Formula, Symmetry, System, Method, Remark, Work function Φ [eV]
BaMgAg2In, I-4m2, "(1 0 0) surface plane, 6.8-Å-thick slab", r2SCAN, -, 3.19
Rh2ZnIn5, P42/m, "(001) surface, 3.6 Å film", vdW-DF3-opt2, -, 4.15
Pd2Al, Pnma, "(0 0 1) surface plane, 11.7-Å-thick slab", LDA, -, 4.77
TiMo4S8Se2, -, "neutral Ti-on-Mo antisite (site 2 of 4) in a sheet, 30-atom cell", r²SCAN+SOC, doubtful, 5.63
LaPtPdIn, P63mc, "(10-10) surface, 12.0 Å film", HSE06, -, 3.35
V2Pt, Fmmm, "(0 0 1) surface plane, 11.7-Å-thick slab", MGGAC, -, 4.93
BaCaPb, Pnma, "(1 0 0) surface plane, 8.8-Å-thick slab", TASK, "doubtful: the cells may differ in a second way, such as a distortion that only some of them made, so their differences needn't come from the stated change", 3.32
Fe2PtNi, R-3m, "(10-10) surface plane, 5.3-Å-thick slab", HSE06, -, 4.58